Calculated properties

[GGA-PBEsol] orthorhombic HfZrTiN3 (No. 44): cell length a = 3.134 Å, b = 4.439 Å, unit-cell parameter c = 9.403 Å, crystal density = 9.129 g/cc, nearest-neighbor distance averaged over all atoms = 2.187 Å, shortest Zr–X distance (X in the first shell) = 2.220 Å
[r²SCAN] monoclinic Ga2AlBP4 (No. 8): orientationally averaged effective hole mass (harmonic average) = 0.266 m0
[PBE+U] monoclinic Y2AuNiO6 (No. 14): largest on-site spin moment = 1.680 Bohr magnetons
[GGA-PBEsol] In2Te5 (I4/m), +2.25% uniaxial strain along [001], other dimensions held (remark: without LO-TO splitting): maximum zone-center phonon frequency (no LO-TO splitting) = 183 cm⁻¹